Calculated properties

argutite (GeO2), vacancy on the Ge sublattice complexed with substitutional Si on the Ge site (VGe–SiGe), charge -3, spin 1/2, about C1 symmetry, nucleus: Ge with 6 O at 1.86 to 1.91 Å, 4.37 Å from the atom with the most spin
functional: HSE06
e²qQ/h of ⁷³Ge: 17.3 MHz
η_EFG: 0.80
net unpaired spin inside the atomic Voronoi polyhedron: 0.000 electrons

w-AlN, substitutional Ge on the Al site complexed with substitutional C on the N site (GeAl–CN), charge +1, spin 1/2, about Cs symmetry, nucleus: Ge with 3 N at 1.88 to 1.89 Å and 1 C at 1.89 Å, part of the defect, 1.89 Å from the atom with the most spin
functional: r²SCAN on HSE06 geometries
e²qQ/h of ⁷³Ge: 38.9 MHz
net unpaired spin inside the atomic Voronoi polyhedron: -0.003 electrons

monoclinic O2Zr in P2_1/c, substitutional Nb on the Zr site complexed with substitutional Ge on the Zr site (NbZr–GeZr), charge 0, spin 1/2, about C1 symmetry, nucleus: Ge with 3 O at 1.84 to 1.86 Å, part of the defect and with the most spin
functional: HSE06
remark: this charge is never the stable one
e²qQ/h of ⁷³Ge: 30.7 MHz
η_EFG: 0.50
net unpaired spin inside the atomic Voronoi polyhedron: 0.485 electrons
s-orbital spin population in the atom's PAW sphere: 0.293 electrons
atomic p spin population ρ_p (PAW sphere): 0.141 electrons
d-orbital spin population in the atom's PAW sphere: -0.001 electrons

sapphire (Al2O3), substitutional Y on the Al site complexed with substitutional Ge on the Al site (YAl–GeAl), charge 0, spin 1/2, about C3 symmetry, nucleus: Ge with 6 O at 1.98 to 2.12 Å, part of the defect and with the most spin
functional: HSE06
remark: this charge is never the stable one
e²qQ/h of ⁷³Ge: -9.67 MHz
η_EFG: 0.00
net unpaired spin inside the atomic Voronoi polyhedron: 0.392 electrons
s-orbital spin population in the atom's PAW sphere: 0.433 electrons
atomic p spin population ρ_p (PAW sphere): -0.003 electrons
d-orbital spin population in the atom's PAW sphere: -0.001 electrons

4H-CSi, substitutional Ge on the Si site complexed with substitutional B on the C site (GeSi–BC), 4H polytype, charge +1, spin 1, on the hexagonal site of Si and the quasi-cubic site of C, about C1 symmetry, nucleus: Ge with 3 C at 1.94 to 1.96 Å and 1 B at 2.04 Å, part of the defect, 2.04 Å from the atom with the most spin
functional: HSE06
remark: the ground state is unsure; the sign means little, as η is near 1
e²qQ/h of ⁷³Ge: 16.1 MHz
η_EFG: 0.99